Computed values

Th₂Al₃Si (P6/mmm, #191) by DFT-r2SCAN -> G-modulus 62 GPa, Young's modulus (Y) 153 GPa
beta-InSe (P6₃/mmc, #194) by r2SCAN+rVV10 -> G-modulus 15 GPa, Young's modulus (Y) 38 GPa
AuPO₄ (C2/c, #15) by r2SCAN+rVV10 -> G-modulus 21 GPa, Young's modulus (Y) 54 GPa
β′-LiNiPO₄ by r2SCAN+U -> G-modulus 72 GPa, Young's modulus (Y) 183 GPa
Y₇Al₂₄MoO₄₈ (C2, #5) by DFT-r2SCAN -> G-modulus 89 GPa, Young's modulus (Y) 227 GPa
AgIrS₂ (R3̄m, #166) by DFT-r2SCAN -> G-modulus 29 GPa, Young's modulus (Y) 80 GPa
KBa2O (Cmme) by r2SCAN+rVV10 -> G-modulus 3 GPa, Young's modulus (Y) 9 GPa
Sr₃Cu₄Ag₄ (Immm, #71) by DFT-r2SCAN -> G-modulus 20 GPa, Young's modulus (Y) 53 GPa
SrCrF₄ (I4/mcm, #140) by r2SCAN+U -> G-modulus 30 GPa, Young's modulus (Y) 79 GPa
Ti4FeZn (P4/mmm) by DFT-r2SCAN -> G-modulus 67 GPa, Young's modulus (Y) 173 GPa
ZrNb (P4/nmm, #129) by DFT-r2SCAN -> G-modulus 26 GPa, Young's modulus (Y) 72 GPa
Ti₃Ge (P4₂/n, #86) by DFT-r2SCAN -> G-modulus 69 GPa, Young's modulus (Y) 174 GPa
ZnMnSiO₄ (R3̄, #148) by r2SCAN+U -> G-modulus 28 GPa, Young's modulus (Y) 76 GPa
LaCu6Si2 (P4/mmm) by DFT-r2SCAN -> G-modulus 60 GPa, Young's modulus (Y) 156 GPa
Ga₂ZrI₆ (R3̄, #148) by r2SCAN+D4 -> G-modulus 7 GPa, Young's modulus (Y) 18 GPa
K₂CuP (Cmcm, #63) by r2SCAN+rVV10 -> G-modulus 13 GPa, Young's modulus (Y) 34 GPa
Rb2ThSi3O9 (P63/m) by DFT-r2SCAN -> G-modulus 30 GPa, Young's modulus (Y) 77 GPa
DyMnSi (Pnma, #62) by DFT-r2SCAN -> G-modulus 58 GPa, Young's modulus (Y) 143 GPa
KAu3In4 (Pnma) by DFT-r2SCAN -> G-modulus 14 GPa, Young's modulus (Y) 37 GPa
Zn(NO3)2 (Pa-3) by DFT-r2SCAN -> G-modulus 14 GPa, Young's modulus (Y) 37 GPa
Y₃ScO (Pm3̄m, #221) by DFT-r2SCAN -> G-modulus 38 GPa, Young's modulus (Y) 95 GPa
Ca3RhGa3 (C2/m) by DFT-r2SCAN -> G-modulus 24 GPa, Young's modulus (Y) 61 GPa
Cu₇Ag (Fm3̄m, #225) by DFT-r2SCAN -> G-modulus 45 GPa, Young's modulus (Y) 122 GPa
TiGeSi (Cmcm, #63) by r2SCAN+rVV10 -> G-modulus 97 GPa, Young's modulus (Y) 233 GPa